Simulation summary

Compound, Symmetry, System, Method, Remark, Result
"bare, unpassivated (1-102) surface of the α polymorph of Al2O3", -, "surface Al atom (bonded to 5 O, and to O of the adsorbate; 0.1 Å below the adsorbate-free surface's top heavy atom; one of 2 alike) beside intact adsorbed acetic acid, 0.82 nm⁻² coverage", r²SCAN ΔSCF on r²SCAN+rVV10 geometries, "at best metastable, as a reacted form is lower", Al 2p3/2 binding energy shift relative to the substrate peak -0.01 eV; initial-state contribution to the Al 2p3/2 core-level shift relative to the substrate peak -0.25 eV; screening component of the substrate-referenced aluminum 2p3/2 binding-energy shift 0.24 eV
anatase TiO2(001) hydroxylated to 4.7 terminal OH groups/nm², -, "O atom (in C11H19O2Ti; bonded to C and Ti) of the adsorbed product of the step O-Ti(C5Me5)(OMe)2* + H2O → O-Ti(C5Me5)(OH)(OMe)* + MeOH (earlier: Ti(C5Me5)(OMe)3 binds at O-H and loses OMe as MeOH), 0.78 nm⁻² coverage", r²SCAN ΔSCF on r²SCAN+rVV10 geometries, not checked against measurements; the real surface's full reconstruction is left out; the product may have lower forms, core-level O 1s binding-energy shift (relative to O bonded to C and Ti in gaseous Ti(C5Me5)(OMe)3) 0.71 eV; initial-state part of the O 1s shift (relative to O bonded to C and Ti in gaseous Ti(C5Me5)(OMe)3) 1.89 eV; final-state (screening) part of the O 1s shift (relative to O bonded to C and Ti in gaseous Ti(C5Me5)(OMe)3) -1.18 eV
"thermal ALD of Ni2Al3 on Al-terminated Ni2Al3(10-11) from NiCl2, then Al(CH3CH(CH2)CH3)3", -, "doses: 10 Pa for 2 s then 100 Pa for 10 s, with 5 s purges", a mean-field microkinetic model on optB88-vdW//rev-vdW-DF2 (worse than guessing on published processes), "this model missed its lab check; growth may be false or begin too cold, as the functionals may put it too far downhill; growth from the precursor alone may be false; unlimited, CVD-like growth from an endless supply of gas, off the film's composition, with solid C favoured; the amount may depend on the film's assumed reach; the co-reactant alone keeps depositing its own metal", net Al loading per cycle at T = 400 °C 230000 atoms/nm²; net Ni loading per cycle at T = 400 °C 34 atoms/nm²
SiC, F-43m, "interstitial H at the C core of the 90° Shockley partial, Burgers vector 1/6⟨112⟩, line along ⟨110⟩, glide plane (111), core structure: glide set, with the double-period reconstruction, one defect per 12.3 Å of line", HSE06 on r²SCAN geometries, the same calculation in r2SCAN missed its lab check in Si, "E_b to the dislocation (E_b > 0 attractive), E_F at midgap, q_core = 0, q_bulk = +1 1.25 eV; defect–dislocation binding energy for q = +1, positive for attraction 1.22 eV; defect–dislocation binding energy for q = -1, positive for attraction 1.54 eV"
polar orthorhombic (Pca21) HfO2 with Ce on 12.5% of the cation sites, -, "(001) film, biaxial strain ε = +2%, one Hf28Ce4O64 quasirandom cell, lowest-lying unconstrained +P to −P path found, 32 f.u.", r²SCAN+rVV10, not checked against measurements; the path passes a structure below both polar states, energy barrier for polarization reversal 17.2 meV per formula unit
amorphous oxide with a metal composition of In:Ga:Zn = 5:1:3, -, "O atom (bonded to 1 In and 3 Zn; to 2 In and 2 Zn without the defect; 2.72 Å from the defect) at interstitial H (charge -1; as H on metal; nearest metals In at 1.8 Å, In at 1.9 Å, Zn at 2.8 Å, Ga at 2.9 Å and Zn at 3.2 Å)", r2SCAN meta-GGA, such values missed their lab check; a learned potential made the glass; usually not the lowest form at this charge, oxygen-17 quadrupolar coupling C_Q 2.39 MHz; quadrupolar asymmetry parameter η_Q 0.58
bulk diffusion of Cl in Ir, -, -, DFT (PBEsol), the same calculation in r2SCAN missed its lab check, energy barrier for migration of the pair formed by Cl on an Ir site and an Ir vacancy 3.26 eV
Br2/m-HfO2(-111) (clean surface), -, "non-dissociative adsorption, θ = 0.76 nm⁻²", r²SCAN+rVV10, "at best metastable, as a reacted form is lower in r2SCAN+rVV10", shortest Br_ads–Hf_surf bond distance 2.76 Å; maximum change in Br–Br bond length upon adsorption 0.080 Å
a-InGaO (In:Ga = 1:5), -, "11 O atoms (those within 4 Å of the defect) at interstitial H (charge -1; as H on metal; nearest metals In at 1.8 Å, Ga at 2.5 Å, Ga at 2.7 Å, Ga at 2.9 Å and Ga at 3.0 Å)", r2SCAN meta-GGA, "not checked against measurements; a learned potential made the glass; usually not the lowest form at this charge; without the cell's charged background, about 0.2 eV higher per unit of positive charge", mean initial-state ΔE_B(O 1s) relative to the same atoms with no defect -0.13 eV
"F atom transfer from adsorbed SiF4 to the Si-terminated Mo5Si3(110) surface, leaving SiF3*", -, -, harmonic transition-state theory on rev-vdW-DF2, this method missed its lab check on barriers, "log10 of the forward rate constant in s⁻¹ at 200 °C 3.1; log10 of the forward rate constant in s⁻¹ at 300 °C 4.6; log10 of the forward rate constant in s⁻¹ at 400 °C 5.7; common logarithm of the rate constant of the back reaction in s⁻¹ per site, at 300 °C and unit coverages 1.2; log10 of the reactive sticking probability at 300 °C -8.5"
"SiO2(101) (α-cristobalite, 4.9 single silanols/nm²)", -, "band of the O-H stretch of OH bonded to Hf and Si (one mode per cell) at the reacting site after the step O-HfCl(OH)2* + H2O → O-Hf(OH)3* + HCl (earlier: HfCl4 binds at O-H and loses Cl as HCl, then H2O replaces the grafted group's Cl with OH, releasing HCl (twice)), 1.6 nm² surface cell", DFT (PBEsol), "not checked against measurements; the product may have lower forms; rough, from few k-points", in-plane infrared intensity I_x + I_y per cell 180 km/mol
C-type Y2O3, -, "Sr replacing Y (Sr_Y), substitutional site 8a, coordination number 6 with O ligands, mean bond length at the site 2.28 Å", DD-RSH-CAM, the host's gap may be too wide; this method missed its lab check, (-/+) defect level above the top of the valence band 1.93 eV; (-/+) defect level below the bottom of the conduction band 5.15 eV
a-InGaO (In:Ga = 1:1), -, "O atom (bonded to 1 In and 2 Ga; 3.07 Å from the defect) at an O vacancy (charge +2; the missing O was bonded to 3 In and 1 Ga; nearest metals In at 2.0 Å, In at 2.1 Å, Ga at 2.3 Å, In at 2.5 Å and Ga at 3.3 Å)", LAK on r²SCAN geometries, "such values missed their lab check; a learned potential made the glass; the sign means little, as η is near 1", oxygen-17 quadrupolar coupling C_Q 3.49 MHz
(0001)-oriented hexagonal La2O3 with a hydroxylated surface (OH coverage: 10.0 nm⁻²), -, "band of the antisymmetric Hf-O stretch of O bonded to Hf and three La (mixed with the antisymmetric La-O stretch of O bonded to Hf and three La; one mode per cell) at the reacting site after the step O-H* + O-HfCl3* → (O)2HfCl2* + HCl (earlier: HfCl4 binds at O-H and loses Cl as HCl), 1.2 nm² surface cell", DFT (PBEsol), "such values missed their lab check in r2SCAN+rVV10; one of several forms of this termination; the product may have lower forms; less sure, as it couples to atoms that were held", ω_harm 515 cm^-1
"a 2-atom Au cluster on Mo(110), with half a layer of O in threefold hollows (2×1)", -, lowest flat-lying form, r²SCAN+rVV10, -, "min. d(Au–Au), intracluster 2.82 Å; nearest-neighbor distance to a surface Mo atom 2.73 Å; Σq_Bader over the cluster atoms -0.62 e; Hirshfeld-partitioned net spin moment on the supported cluster 0.0 Bohr magnetons; metal–support adhesion energy of the whole cluster, with the free cluster held in its adsorbed shape (positive if bound) 4.86 eV"
the reaction Cu(P(CH3)3)(acac)* → Cu(CH3C(O)CHC(CH2)O)(P(CH3)3)* + H* on Al-terminated θ-CuAl2(001) precovered with 1.6 acac per nm², -, "1.83 nm² cell, acac: acetylacetonate", harmonic transition-state theory on rev-vdW-DF2, "this method missed its lab check on clean surfaces' barriers; the surface itself rearranges; an adsorbed state may be short-lived; it may split as it lands; may be too fast, as any rise to the separated fragments isn't counted", log10 of the forward rate constant in s⁻¹ at 200 °C -3.0; log10 of the forward rate constant in s⁻¹ at 300 °C -0.2; log10 of the forward rate constant in s⁻¹ at 400 °C 1.8
"reaction SiH(SiH3)2-SiH3 + F⁻ (Si-Si cleavage, aqueous, Si cluster model)", -, "plus 2 explicit H2O, etchant conc. 1 M, proceeding associatively", LC-ωPBE-D3(BJ)/SMD//B3LYP-D4, this method missed its lab check, "largest free energy barrier at 25 °C measured from the reactants or any preceding minimum 118.7 kJ mol⁻¹; log10 k (Eyring, per bond, k in s⁻¹, 25 °C, 1 M etchant) -8.0"
"bare tetragonal SrTiO3(001), SrO-ended", -, "ordered monolayer of the amine C4H11N (R-NH2 → RNH2*, R = butyl), 4.95 molecules/nm², 3 per cell", BEEF-vdW on rev-vdW-DF2 geometries, this kind of calculation missed its lab check; such changes were mostly too negative, "vacuum level shift ΔE_vac on coating, excluding band bending -0.31 eV"
InGaZnO4 (amorphous), -, "H atom (neighbours Zn at 1.77 Å (which has 4 O), In at 1.85 Å (4 O); nearest O at 2.45 and 2.54 Å) at an O vacancy holding one H (charge -1; as H on metal; the missing O was bonded to 2 In, 1 Ga and 1 Zn; nearest metals In at 1.8 Å, Zn at 1.9 Å, Ga at 2.3 Å, In at 2.6 Å and Zn at 3.0 Å)", r2SCAN meta-GGA, "such values missed their lab check, which had only other elements; a learned potential made the glass; it may ionize in a larger cell; metals trap two of the electrons, and in HSE06 such forms are almost never as stable as charge +1", ²H quadrupole coupling constant C_Q 0.039 MHz; quadrupolar asymmetry parameter η_Q 0.83
CH2CH2OH adsorbed on the (111) face of rhodium with an existing adlayer of 1.9 acac/nm², -, "1.57 nm² cell, acac: acetylacetonate", optB88-vdW//rev-vdW-DF2, the same calculation in rev-vdW-DF2 missed its lab check on clean surfaces; the clean surface's cell may differ in width, ΔΔE_ads vs. clean surface (positive = weaker binding) -0.28 eV
gas-phase dissociative ionization e⁻ + Fe(iPr-amd)2 → Fe(iPr-amd)⁺ + iPr-amd + 2 e⁻, -, "iPr-amd: N,N'-diisopropylacetamidinato", PBE0-D3(BJ)//ωB97X-D3(BJ), not checked against measurements, thermochemical threshold E_th(0 K) 9.88 eV
a-GaZnO (Ga:Zn = 1:5), -, "O atom (bonded to 4 Zn; 3.81 Å from the defect) at interstitial H (charge -1; as a hydroxyl; nearest metals Ga at 2.4 Å, Zn at 2.4 Å, Zn at 2.8 Å, Zn at 3.0 Å and Zn at 3.1 Å)", LAK on r²SCAN geometries, "such values missed their lab check; a learned potential made the glass; metals trap two of the electrons, and in HSE06 such forms are almost never as stable as charge +1; includes a lasting rearrangement of the glass; the sign means little, as η is near 1", oxygen-17 quadrupolar coupling C_Q 2.46 MHz
isolated Sc atom on a suspended pristine 1T-HfS2 monolayer, -, "adsorption site, 48-atom periodic sheet", r²SCAN+rVV10, the spin state depends on the k-mesh, highest occupied molecular orbital (HOMO) energy with respect to the vacuum on the atom's side of the sheet -4.54 eV; E_LUMO vs. vacuum level on the side with the atom -4.25 eV
hafnon (HfSiO4), -, "interstitial Ni diffusion, path: the lowest for long-range travel along one line, charge +2", HSE06 hybrid DFT, the supercell may bias an open shell's anisotropy; not checked against measurements, "slope of migration energy vs. tensile biaxial strain in the (001) plane -93 meV/%; dE_m/dε (uniaxial stress ∥ [100], tensile ε > 0) -44 meV/%"